Computed values

PBEsol predicts that trigonal SrAg2S2 [P-3m1] has an elastic Debye temperature of 258.9 K.
PBEsol gives monoclinic NbW5 [C2/m] an elastic Debye temperature of 376.3 K.
PBEsol gives trigonal CsNa2Cl3 [P-3m1] an elastic Debye temperature of 214.2 K.
PBEsol gives orthorhombic SrCaCuO2F2 [Cmcm] an elastic Debye temperature of 468.6 K.
PBEsol predicts that trigonal Bi2InGaC2O2 [P3m1] has an elastic Debye temperature of 322.2 K.
HSE06 gives monoclinic SrCa2YTe4 [P2/m] an elastic Debye temperature of 241.0 K.
PBEsol predicts that rhombohedral LiNbS3 [R-3] has an elastic Debye temperature of 330.7 K.
PBEsol+U+SOC gives tetragonal CuAl3P2Se2 [P-4m2] an elastic Debye temperature of 378.1 K.
r2SCAN predicts that tetragonal TaPd2Ni [I4/mmm] has an elastic Debye temperature of 374.5 K.
PBEsol predicts that trigonal Pb3SeTe2 [P-3m1] has an elastic Debye temperature of 191.6 K.
r2SCAN gives tetragonal Cd5OS4 [I-4m2] an elastic Debye temperature of 212.1 K.
PET-OMAD-S (machine-learned potential) gives monoclinic InAl2As2Sb [Cm] an elastic Debye temperature of 277.7 K.
PET-OMat-S (machine-learned potential) predicts that hexagonal ZnNi5 [P6/mmm] has an elastic Debye temperature of 415.8 K.
PBEsol predicts that AuInS2 [P42/m] (remark: doubtful: it relaxed to a cell whose proportions differ from the given one's by over 8%) has an elastic Debye temperature of 102.7 K.
HSE06 predicts that monoclinic PdAgF4 [C2/m] has an elastic Debye temperature of 221.5 K.
PBEsol gives monoclinic Zr4PbSiN2 [P2/m] an elastic Debye temperature of 349.6 K.
PBEsol predicts that trigonal CdZn3S3Se [P3m1] has an elastic Debye temperature of 287.1 K.
r2SCAN gives monoclinic KRb5Au2Br4 [C2/m] an elastic Debye temperature of 124.5 K.
SevenNet-0 (machine-learned potential) predicts that Mg2CoO3 [Immm] (remark: not the ground state) has an elastic Debye temperature of 552.7 K.
r2SCAN predicts that orthorhombic NbPt [Pnma] (on the lattice of NbCo) has an elastic Debye temperature of 378.3 K.
r2SCAN gives orthorhombic PtZn7Ni [Fmm2] (on the lattice of PtZn7Ag) an elastic Debye temperature of 233.4 K.
r²SCAN+D3(BJ) predicts that beta-HgS has an elastic Debye temperature of 155.2 K. Measurements on HgS (phase not stated) find a Debye temperature of 152 K (calorimetric, extrapolated to 0 K).
r2SCAN predicts that tetragonal Hg2Cd5S7 [I-4m2] has an elastic Debye temperature of 196.3 K.
r2SCAN predicts that monoclinic Li2MgSiS2Te2 [C2] has an elastic Debye temperature of 255.8 K.
r2SCAN predicts that Ta3W2 [C2/m] has an elastic Debye temperature of 265.8 K. Measurements on Ta0.60W0.40 (alloy, A2 (bcc), Im-3m) find a Debye temperature of 291 K (calorimetric, low-temperature limit).
PBEsol gives ReNiSn [F-43m] an elastic Debye temperature of 272.8 K.
PET-OMat-S (machine-learned potential) gives D022-TiNi3 an elastic Debye temperature of 466.6 K.
r2SCAN predicts that MgBeCd2Te4 [P3m1] has an elastic Debye temperature of 183.9 K.
r2SCAN gives orthorhombic GaAlPSb [Pmc21] (on the lattice of GaAlAsSb) an elastic Debye temperature of 347.1 K.
optPBE-vdW gives Mo2WAl [P4/mmm] an elastic Debye temperature of 354.8 K.
PBEsol predicts that monoclinic WSb4 [C2/c] has an elastic Debye temperature of 204.3 K.
r2SCAN predicts that tetragonal Ba2IrO4 [I4/mmm] (on the lattice of Sr2IrO4) has an elastic Debye temperature of 366.2 K.